First-principles data

| compound | space group | method | remark | result |
|---|---|---|---|---|
| Ca4As2S | I-42d | HSE06 with spin-orbit coupling where it matters, at 300 K | - | HSE06 density-of-states hole mass mdh 0.48 mₑ |
| Bi3Ta gate on Al2O3 | - | r2SCAN with HSE06 band edges | a learned potential made the glass; doubtful | hole injection barrier 3.87 eV |